{"compound": "CSiTi2", "space_group": "R-3m", "system": "+1.5% biaxial strain in the (10-10) plane", "method": "RPBE", "density of states within about 0.2 eV of the Fermi level [states/eV per atom]": 0.543, "mean Fermi velocity [10⁵ m/s]": 3.668, "energy relative to the unstrained cell [meV/atom]": 6.047, "mean in-plane stress, positive in tension [GPa]": 4.426}
{"compound": "Al5As2PSb2", "space_group": "R3m", "method": "PET-OMat-S (machine-learned potential)", "remark": "without LO-TO splitting", "highest zone-center phonon [cm⁻¹]": 419}
{"compound": "Ag2I3", "space_group": "R-3c", "system": "at 4 GPa", "method": "DFT-PBE", "change in volume [%]": -10.30}
{"compound": "AuPb2Sn2", "space_group": "Ccc2", "system": "+2% biaxial strain in the (001) plane", "method": "DFT-r2SCAN", "longest distance from Au to its first shell of neighbours [Å]": 3.036, "strain normal to the (001) plane [%]": -2.851}
{"compound": "ordered Ta0.5Nb0.5C", "space_group": "Fd-3m", "method": "MACE-MPA-0 (machine-learned potential)", "formation energy [eV per atom]": -0.59}
{"compound": "Mg2GeSiO6", "space_group": "Cc", "method": "HSE06@PBE", "calculated smallest direct gap [eV]": 5.703}
{"compound": "ordered In0.5Ga0.5Se", "system": "nanosheet", "method": "HSE06@PBE", "calculated smallest direct gap [eV]": 2.564}
{"compound": "Ca2BiTaO6", "space_group": "I4/m", "system": "at 8 GPa", "method": "DFT (LDA)", "calculated smallest direct gap [eV]": 2.190}
{"compound": "Mg2GeO2Se2", "space_group": "Cm", "system": "-4.5% uniaxial strain along [010]", "method": "DFT-PBEsol", "electron effective mass [electron masses]": 0.27}
{"compound": "ordered In0.25Al0.75Sb", "space_group": "R3m", "system": "on the lattice of InGa3Sb4", "method": "PET-OMat-S (machine-learned potential)", "lowest optical phonon at the zone centre (negative if imaginary) [cm⁻¹]": 31.06}
{"compound": "CuMnO6V2", "space_group": "R3", "method": "PBE+U", "largest spin moment on one atom [μB]": 4.550}
{"compound": "CoMn", "space_group": "P-6m2", "method": "DFT (LDA)", "density of states within about 0.2 eV of the Fermi level [states/eV per atom]": 1.232, "mean Fermi velocity [10⁵ m/s]": 3.326}